DFT results

Formula  Space group  System  Functional  Remark  Result  experiment
RbNiO6I  P312  at 3 GPa  DD-RSH-CAM  -  calculated bandgap 4.77 eV  -
BaSc2FeO6  R-3  -  PBEsol  -  electronic density of states near the Fermi level (within about 0.2 eV) 0.542 states/eV per atom; spin polarization around the Fermi energy -100 %; maximum local spin moment 1.697 μ_B  -
CeIrSn3  I4mm  on the lattice of CeIrGe3  LDA  -  total magnetic moment per atom 0.07 μB/atom  -
Rh2O3(II)-type iron(III) oxide  -  -  HSE06  -  total magnetic moment per atom 2.00 μB/atom  Fe2O3 (γ, Fd-3m): saturation moment per atom = 0.46 μB (extrapolated to 0 K)
TiSeO  P31  -  r2SCAN  doubtful  hole effective mass (harmonic mean over directions) 1.516 m_0  -
CrFe5Al2  I4/mmm  +1.2% uniaxial strain along [001]  PBEsol  -  strain energy per atom 0.819 meV per atom; uniaxial stress σ (positive in tension) 1.949 GPa  -
BaPdBN  P4/nmm  -  PBEsol  -  volume 15.9 Å3/atom  -
RhPtNiGa  F-43m  +0.75% biaxial strain in the (110) plane  HSE06  -  total magnetic moment per atom 0.34 μB/atom  -
Pu2Rh2In  P4/mbm  -  PBEsol+D3(BJ)  -  electronic density of states near the Fermi level (within about 0.2 eV) 2.564 states/eV per atom; spin polarization around the Fermi energy 80.21 %; maximum local spin moment 4.467 μ_B  -
Ba2ZnWO6  Fm-3m  -  SevenNet-l3i5 (machine-learned potential)  -  bulk elastic modulus 122 GPa  -
Sn4SiGe3  R3m  +0.75% uniaxial strain along [0001]  MACE-MPA-0 (machine-learned potential)  -  volume 28.7 Å3/atom  -
CrAl4  I4/m  spins alternating (110) planes  RPA@PBEsol  doubtful: it includes the strain energy of another functional's geometry  energy referenced to the state obtained from a ferromagnetic (FM) initial guess 6.33 meV per Cr atom  -
As2SSe2  C2/m  at 2 GPa  r2SCAN+D4  -  volume 22.1 Å3/atom  -
Ge2SiN4  I-42d  -  TASK  -  calculated minimum vertical band gap 4.098 eV  -
CH7Ga3O  P-1  -  TASK  doubtful  electron band mass 4.60 m_0  -
Ni12AlAgCu2  P-1  +3% biaxial strain in the (010) plane, other dimensions held  r2SCAN  -  total magnetic moment per atom 0.44 μB/atom  -
Co3Ni9O16  P-4m2  -  r2SCAN  -  total magnetic moment per atom 0.11 μB/atom  -
Cs3Ag2I  P4/mmm  +3% uniaxial strain along [100], other dimensions held  N12-SX  -  calculated bandgap 0.42 eV  -
TiW7  P4/mmm  -  PBEsol+DMFT  -  largest paramagnetic-state d-shell local moment at long times 0.000 μ_B; instantaneous d-shell moment (maximum over sites) 1.582 μ_B; ratio of the quasiparticle effective mass to the band mass 1.018  -
Nb3WAl2B2  P3m1  -  TPSS  -  electronic density of states near the Fermi level (within about 0.2 eV) 0.378 states/eV per atom  -
IrTl2AsO8  Cmmm  -  r2SCAN  -  total magnetic moment per atom 0.15 μB/atom  -
ScSe5  Cmcm  -  rev-vdW-DF2  -  volume 25.7 Å3/atom  -
Pb2AlBiO6  I4/m  -  r2SCAN  -  volume 12.8 Å3/atom  -
FrNa2LiCu2P2  C2/m  -  r2SCAN  -  volume 24.4 Å3/atom  -